Task: estimate the r²SCAN result for orthorhombic ordered Ga0.6Al0.4P0.8Sb0.2 (space group Imm2).
Answer: ΔE_f -0.48 eV/atom

Task: estimate the DD-RSH-CAM result for trigonal MnCaF6 (space group P312).
Answer: total magnetic moment per atom 0.38 Bohr magnetons per atom

Task: estimate the HSE06 result for rock-salt cadmium telluride ([001] axis strained uniaxially by -0.8%).
Answer: near-Fermi-level density of states (DOS, window half-width ≈ 0.2 eV) 0.320 states/eV per atom, mean carrier speed at the Fermi energy 5.204 10⁵ m/s, elastic strain energy 0.520 meV/atom and longitudinal stress in uniaxial tension (+) or compression (−) -0.630 GPa

Q: What does PBEsol give for UAuCu4 (space group F-43m) (+0.8% uniaxial strain along [001]) (remark: not the ground state; doubtful)?
A: The spin polarization near the Fermi level is 79.97 %.